* TaCo2Al5 intermetallic [I4/mmm, No. 139]: AM05 (remark: doubtful: it includes the strain energy of another functional's geometry) E_form -0.5 eV per atom
* GaAlBSb3 [Cm]: DFT-r2SCAN E_form 0.0 eV per atom
* magnesium cadmium hydride (Mg2CdH6) [Fm-3m, No. 225]: DFT-PBEsol E_form 0.3 eV per atom
* BaAu2F12 [P-4m2]: PBEsol+D3(BJ) (remark: doubtful: it includes the strain energy of another functional's geometry) E_form -1.4 eV per atom
* zirconium titanium tantalum germanide (Zr3TiTa2Ge4) [Amm2, No. 38]: r2SCAN+rVV10 E_form -0.8 eV per atom
* ZrNi7 intermetallic [P-6m2, No. 187]: DFT-PBEsol E_form -0.2 eV per atom
* Mo3TaS7Se [P3m1, No. 156]: SOGGA (remark: doubtful: it includes the strain energy of another functional's geometry) E_form -1.0 eV per atom
* SnPbCdZnRb4 [Cm, No. 8]: DFT-HSE06 E_form -0.2 eV per atom
* barium strontium hafnium oxide (BaSrHf2O6) [R3m, No. 160]: BEEF-vdW (remark: doubtful) E_form -3.5 eV per atom
* hafnium palladium bismuth antimonide (Hf4Pd4BiSb3) [Fmm2, No. 42]: rVV10 E_form -0.4 eV per atom
* TiHf5NiPt intermetallic [Pmm2, No. 25]: r2SCAN+rVV10 (remark: doubtful: it includes the strain energy of another functional's geometry) E_form -0.3 eV per atom
* scandium calcium tantalum oxide (ScCa2TaO6) [P4/mmm, No. 123]: DFT (LDA) (remark: doubtful: it includes the strain energy of another functional's geometry) E_form -3.6 eV per atom
* B5P2NSb2 [R3m, No. 160]: DFT-r2SCAN E_form 0.3 eV per atom
* Y2Sc2InN5 [C2]: MACE-MPA-0 (machine-learned potential) E_form -1.4 eV per atom
* Ca2SiS4 [P21/m, No. 11]: revTPSS (remark: doubtful: it includes the strain energy of another functional's geometry) E_form -1.6 eV per atom
* Au3Ag7 intermetallic [C2/m, No. 12]: mBEEF (remark: doubtful: it includes the strain energy of another functional's geometry) E_form -0.1 eV per atom
* Ag7Pb intermetallic [Fm-3m, No. 225]: WC (remark: doubtful: it includes the strain energy of another functional's geometry) E_form 0.1 eV per atom
* titanium niobium platinum silicide (TiNbPtSi3) [Amm2, No. 38]: optB88-vdW (remark: doubtful: it includes the strain energy of another functional's geometry) E_form -0.4 eV per atom
* hafnium tantalum tin sulfide (HfTaSnS6) [Cm, No. 8]: DFT (LDA) (remark: doubtful: it includes the strain energy of another functional's geometry) E_form -1.1 eV per atom
* SrMg2Hg6 intermetallic [Immm, No. 71]: MACE-MPA-0 (machine-learned potential) (remark: doubtful: it relaxed to a cell whose proportions differ from the given one's by over 8%) E_form -0.2 eV per atom
* Hf2Si [Pnma]: DFT-r2SCAN E_form -0.6 eV per atom; vs observed: Hf2Si (I4/mcm): formation enthalpy = -188.3 kJ/mol
* CaPO3 [R-3, No. 148]: DFT-HSE06 (remark: doubtful: it includes the strain energy of another functional's geometry) E_form -2.1 eV per atom
* Ga3PAs2 [I-4m2, No. 119]: DFT-PBEsol E_form -0.3 eV per atom
* Ir3Au [R-3m]: PET-OMat-S (machine-learned potential) E_form 0.2 eV per atom